[HSE] O-deficient, Lu-doped monoclinic Hf₀.₅Zr₀.₅O₂ (P21/c), 18.8% of cation sites holding Lu and 4.69% of O sites empty for charge neutrality, stress-free, Hf₁₃Zr₁₃Lu₆O₆₁ SQS supercell, one configuration (remark: not checked against measurements; the monoclinic phase is strongly distorted): shortest edge of the pseudocubic cell = 5.189 Å, middle edge of the pseudocubic cell = 5.193 Å, longest edge of the pseudocubic cell = 5.332 Å
[r²SCAN] monoclinic (P21/c) ZrO2 with Bi on 18.8% of the cation sites and compensating vacancies on 4.69% of the O sites, stress-free, one quasi-random Zr26Bi6O61 cell (remark: not checked against measurements): shortest edge of the pseudocubic cell = 5.240 Å, middle edge of the pseudocubic cell = 5.294 Å, longest edge of the pseudocubic cell = 5.393 Å
[GGA-PBEsol] O-deficient, Al-doped monoclinic ZrO₂ (P21/c), 6.25% of cation sites holding Al and 1.56% of O sites empty for charge neutrality, on a (001) polar-phase template at 0% epitaxial strain, in its own energetically favored orientation, one Zr₃₀Al₂O₆₃ quasirandom configuration (remark: not checked against measurements): shortest edge of the pseudocubic cell = 5.033 Å, middle edge of the pseudocubic cell = 5.241 Å, longest edge of the pseudocubic cell = 5.284 Å
[r²SCAN] tetragonal (P42/nmc) Hf0.5Zr0.5O2 with La on 6.25% of the cation sites, Ce on 3.12% of the cation sites and compensating vacancies on 1.56% of the O sites, stress-free, one quasi-random Zr15Hf14La2CeO63 cell (remark: not checked against measurements): shortest edge of the pseudocubic cell = 5.129 Å, middle edge of the pseudocubic cell = 5.142 Å, longest edge of the pseudocubic cell = 5.217 Å
[r²SCAN] tetragonal P42/nmc HfO₂ with Cd substituting 9.38% of the cation sites and charge-compensating vacancies on 4.69% of the O sites, stress-free, Hf₂₉Cd₃O₆₁ SQS supercell, one configuration (remark: not checked against measurements; the tetragonal cell is distorted, and is tetragonal only on average): shortest edge of the pseudocubic cell = 5.104 Å, middle edge of the pseudocubic cell = 5.109 Å, longest edge of the pseudocubic cell = 5.146 Å
[GGA-PBEsol] O-deficient, Sr-doped monoclinic Hf₀.₅Zr₀.₅O₂ (P21/c), 9.38% of cation sites holding Sr and 4.69% of O sites empty for charge neutrality, stress-free, Zr₁₅Hf₁₄Sr₃O₆₁ SQS supercell, one configuration (remark: not checked against measurements): shortest edge of the pseudocubic cell = 5.157 Å, middle edge of the pseudocubic cell = 5.206 Å, longest edge of the pseudocubic cell = 5.308 Å
[DFT-LDA] polar orthorhombic (Pca21) Hf0.5Zr0.5O2 with Ca on 3.12% of the cation sites and compensating vacancies on 1.56% of the O sites, clamped to the polar phase's (111) plane at -1% biaxial strain, in its own lowest orientation, one quasi-random Zr16Hf15CaO63 cell (remark: not checked against measurements): shortest edge of the pseudocubic cell = 4.989 Å, middle edge of the pseudocubic cell = 5.019 Å, longest edge of the pseudocubic cell = 5.175 Å
[GGA-PBEsol] O-deficient, Ca-doped monoclinic HfO₂ (P21/c), 3.12% of cation sites holding Ca and 1.56% of O sites empty for charge neutrality, on a (001) polar-phase template at +1% epitaxial strain, in its own energetically favored orientation, one Hf₃₁CaO₆₃ quasirandom configuration (remark: not checked against measurements): shortest edge of the pseudocubic cell = 5.071 Å, middle edge of the pseudocubic cell = 5.235 Å, longest edge of the pseudocubic cell = 5.285 Å